Simulation summary

At the GGA-PBEsol level, the (110) surface plane of cubic Mg2RhAg [No. 225] shows a WF of 4.14 eV.

At the AMSET, without screening, in r²SCAN with spin-orbit coupling level, cubic ZnRh2Se4 [No. 227] (temperature: 600, carriers: electrons, doping: 19) shows an electron mobility at 600 K (AMSET) of 262 cm²/Vs and an AMSET thermopower at n = 10¹⁹ cm⁻³ and T = 600 K of -428 uV/K.

According to G₀W₀@r²SCAN (with r²SCAN's spin-orbit coupling added), cubic perovskite barium zirconate has a calculated min. direct gap (G0W0, incl. SOC) of 5.41 eV and a calculated G₀W₀+SOC gap difference Eg(direct) − Eg(fundamental) of 0.28 eV.

At the HSE06 level, sillenite Bi12TiO20 shows a calculated direct band gap of 4.00 eV, a calculated band gap including spin-orbit coupling of 3.30 eV, a ρ of 8.90 g/cm^3 and an E_compound − E_competing phases of 0 meV per atom. In the lab, it shows an optical gap of 2.9 eV (sillenite, approximate absorption edge) and a density of 9.1 g/cm³ (sillenite, single crystal, pycnometry).

According to r²SCAN+rVV10 with independent particles and HSE06's gap, monoclinic CsGaSnS4 [No. 13] has a polarization-dependent absorption edge shift of 1.08 eV, a high-frequency dielectric constant ε∞ in the independent-particle approximation of 4.34, a theoretical maximum solar cell efficiency for a film 500 nm thick of 6.0 % and an abs. coeff. (589 nm) of 0.00 per μm.

At the a learned potential, harmonic, on a structure that the potential relaxed and DFT didn't level, orthorhombic KBa5Hf5NbO18 [No. 47] shows a frequency of the softest zone-centre optic mode with a machine-learning interatomic potential (negative when imaginary) of 71 cm^-1, a MLIP highest zone-center phonon frequency without the non-analytical correction of 844 cm^-1, a lowest cell-doubling zone-boundary phonon frequency (MLIP, imaginary modes shown as negative) of 41 cm^-1, a most negative phonon frequency (MLIP, 0 if no imaginary modes) of 0 cm^-1, a MLIP maximum phonon frequency of 845 cm^-1 and a mean phonon frequency ⟨ω⟩ (MLIP) of 295 cm^-1.

At the r²SCAN level, MgZnSi [Cmmm] shows a ρ of 3.01 g/cm^3, an E_compound − E_competing phases of 297 meV per atom, a cohesion energy of 2.45 eV per atom and a D(EF) of 0.15 per eV per atom.

At the DD-r²SCANH with spin-orbit coupling level, ScIrS3 [R-3] shows a calculated energy band gap of 1.35 eV.